* ScTe (P63/mmc), (10-11) surface, ending in Te over Sc and Te: r²SCAN work function Φ 3.49 eV
* Sr2ZnTeO6 (#12): r²SCAN ΔEf -2.23 eV/atom